Simulation summary

Crystal & Space group & System & Method & Average outward displacement of the defect's nearest neighbors [angstrom] & Largest displacement magnitude among host-lattice atoms [angstrom] \\
\hline
La$_{2}$Pt$_{4}$AuSn$_{3}$ & P$\bar{4}$m2, No. 115 & neutral Sn vacancy (V$_{\mathrm{Sn}}$) (8-fold site), 30-site supercell & PBEsol & 0.003 & 0.150 \\
TaCo$_{4}$Cu & F$\bar{4}$3m, No. 216 & neutral antisite Cu on the Co sublattice (Cu$_{\mathrm{Co}}$), 24-site supercell & r2SCAN & 0.019 & 0.043 \\
Ti$_{4}$SnC$_{2}$Se & P$\bar{6}$m2, No. 187 & neutral antisite Ti on the Sn sublattice (Ti$_{\mathrm{Sn}}$), 32-site supercell & r2SCAN & -0.006 & 0.037 \\
TaWSe$_{4}$ & Pmma, No. 51 & neutral Se vacancy (V$_{\mathrm{Se}}$) (next to 2 Ta and 1 W), 24-site supercell & r²SCAN+rVV10 & -0.125 & 0.160 \\
Pb3SSeTe & P3m1 & neutral Te monovacancy (site 2 of 2), 36-atom host supercell & r2SCAN & -0.186 & 0.446 \\
TaW$_{3}$S$_{5}$Se$_{3}$ & Cm, No. 8 & neutral antisite Se on the W sublattice (Se$_{\mathrm{W}}$) (site 2 of 3), 24-site supercell & r²SCAN+D3(BJ) & 0.119 & 0.205 \\
USbTe & P4/nmm & neutral U vacancy, 24-atom cell & PBEsol & -0.025 & 0.046 \\
SnGe3O8 & P2/m & neutral Ge vacancy (site 1 of 2), 48-atom cell & r2SCAN & 0.105 & 0.210 \\
Zn$_{4}$S$_{3}$Se & Cm, No. 8 & neutral S vacancy (V$_{\mathrm{S}}$) (site 1 of 6), 32-site supercell & HSE06 & -0.100 & 0.689 \\
Co$_{5}$Ga$_{3}$Sn$_{2}$ & P2$_{1}$/m, No. 11 & neutral antisite Co on the Sn sublattice (Co$_{\mathrm{Sn}}$) (11-fold site), 40-site supercell & r2SCAN & -0.138 & 0.262 \\
In5Al3As4Sb4 & R3m & neutral As vacancy (site 1 of 4), 48-atom cell & r2SCAN & -0.039 & 0.939 \\
CeNiB4 & I4/mmm & neutral Ce vacancy (20-fold site), 24-atom cell & r2SCAN & -0.001 & 0.029 \\
NaYP2S6 & P-1 & neutral S monovacancy (site 2 of 6), 40-atom host supercell & HSE06 & -0.291 & 0.322 \\
La$_{5}$Pb$_{3}$Sb & P6$_{3}$/mcm, No. 193 & neutral Sb vacancy (V$_{\mathrm{Sb}}$), 36-site supercell & r2SCAN & 0.016 & 0.197 \\
GaAl7P8 & P3m1 & neutral P vacancy (site 4 of 8), 64-atom cell & r2SCAN & -0.158 & 0.380 \\
Sn3Ge7Si6 & Cm & neutral Sn vacancy (site 2 of 3), 32-atom cell & r2SCAN & -0.749 & 2.639 \\
Y$_{3}$Fe$_{7}$Si$_{2}$ & C2/m, No. 12 & neutral Y vacancy (V$_{\mathrm{Y}}$) (16-fold site), 36-site supercell & PBEsol & -0.033 & 0.302 \\
Zr4NiGa & I422 & neutral Ga-on-Ni antisite, 24-atom cell & r2SCAN & 0.037 & 0.064 \\
Ag$_{2}$CdSnS$_{4}$ & Pm, No. 6 & neutral Ag vacancy (V$_{\mathrm{Ag}}$) (site 1 of 2), 32-site supercell & r2SCAN & -0.139 & 0.251 \\
Y2Ga3Al3 & Pmmm & neutral Y vacancy, 32-atom cell & r2SCAN & -0.158 & 0.181 \\
TaW$_{3}$Se$_{5}$Te$_{3}$ & P3m1, No. 156 & neutral Te vacancy (V$_{\mathrm{Te}}$) (site 1 of 3), 48-site supercell & r²SCAN+rVV10 & -0.128 & 0.155 \\
Cs$_{2}$PdH$_{2}$ & I4/mmm, No. 139 & neutral Cs vacancy (V$_{\mathrm{Cs}}$), 25-site supercell & r2SCAN & 0.110 & 1.760 \\
TiCu$_{5}$In$_{2}$ & P4/mmm, No. 123 & neutral Cu vacancy (V$_{\mathrm{Cu}}$) (8-fold site), 32-site supercell & r2SCAN & 0.038 & 0.123 \\
SnSi3 & P1 & neutral Si vacancy (site 2 of 6), 32-atom cell & r2SCAN & -0.280 & 0.426 \\
HfNb$_{2}$Ti$_{3}$C$_{6}$ & C2/m, No. 12 & neutral Ti vacancy (V$_{\mathrm{Ti}}$) (site 1 of 2), 36-site supercell & r2SCAN & 0.084 & 0.102 \\
HfTiSb & P4/nmm, No. 129 & neutral Hf vacancy (V$_{\mathrm{Hf}}$), 24-site supercell & r2SCAN & -0.107 & 0.117 \\
In$_{2}$GaAl$_{5}$N$_{8}$ & Cm, No. 8 & neutral N vacancy (V$_{\mathrm{N}}$) (site 8 of 8), 32-site supercell & r2SCAN & -0.029 & 0.107 \\
Ti$_{5}$CrC$_{2}$N$_{4}$ & P1, No. 1 & neutral Ti vacancy (V$_{\mathrm{Ti}}$) (site 1 of 5), 24-site supercell & r2SCAN & 0.076 & 0.146 \\
RhPt3Pd3 & R-3 & neutral Pd-on-Pt antisite, 28-atom cell & r2SCAN & 0.000 & 0.016 \\
Zr$_{5}$Sn$_{3}$Si & P6$_{3}$/mcm, No. 193 & neutral antisite Si on the Sn sublattice (Si$_{\mathrm{Sn}}$), 36-site supercell & r2SCAN & -0.060 & 0.129 \\
Ta$_{2}$Fe$_{3}$Sn & P6$_{3}$/mmc, No. 194 & neutral Sn vacancy (V$_{\mathrm{Sn}}$), 36-site supercell & r2SCAN & -0.193 & 0.200 \\
ScNi$_{2}$Si & P6$_{3}$/mmc, No. 194 & neutral antisite Ni on the Si sublattice (Ni$_{\mathrm{Si}}$), 32-site supercell & r2SCAN & 0.031 & 0.044 \\